Computed values

We ran LAK on r²SCAN geometries on a Ga atom (bonded to 4 O; 3.09 Å from the defect) at interstitial H (charge -1; as a hydroxyl; nearest metals Ga at 2.3 Å, Ga at 2.4 Å, Ga at 3.0 Å, Ga at 3.0 Å and Ga at 3.1 Å) in reduced-density amorphous InGaZnO4 (ρ = 5.53 g cm⁻³) (remark: such values missed their lab check; a learned potential made the glass; metals trap two of the electrons, and in HSE06 such forms are almost never as stable as charge +1; includes a lasting rearrangement of the glass) and found that its ⁷¹Ga C_Q is 17.0 MHz. When a Fe substitutional on Si in quartz (silicon(IV) oxide) [No. 154] is calculated with DD-RSH-CAM (remark: this method missed its lab check on levels), the full width at half maximum of the emission band at room temperature for electron capture at charge 0 is 0.94 eV.